1. MoIr [P4/mmm, #123]: DFT-PBEsol density of states within about 0.2 eV of the Fermi energy 0.522 states/eV per atom, mean Fermi velocity ⟨vF⟩ 7.286 10⁵ m/s
2. LaGaSe2 [P21, #4], +3% (001) biaxial strain: B1WC calculated energy gap 1.29 eV
3. RuPtNiAl3 [P4mm, #99]: SevenNet-l3i5 (machine-learned potential) lowest zone-center optical phonon frequency (negative if imaginary) 60.78 1/cm
4. tricobalt nitride (Co3N) [P6322, #182], uniaxial [0001] strain of -0.75%: rMGGAC net magnetic moment μ 0.97 μB/atom